First-principles data

Task: estimate the optB88-vdW result for Si₂GeSn (space group Fmm2) (uniaxial strain ε = +0.5% along [001]).
Answer: mean atomic volume 26 Å3/atom